K on Al's site in wurtzite AlN (P63mc) (charge +1, spin 3/2, about C3v symmetry, nucleus: Al with 4 N at 1.86 to 1.89 Å, 1.89 Å from the atom with the most spin, mean of 6 alike) was studied in HSE06 (remark: a state with opposed spins is lower; the ground state is unsure; the isotropic part lacks core polarization), where its smallest-magnitude principal value of the ²⁷Al hyperfine tensor equals -8.87 MHz, its ²⁷Al principal hyperfine constant A_ii (middle in magnitude) equals -9.56 MHz and its principal ²⁷Al hyperfine coupling of largest magnitude equals -9.74 MHz.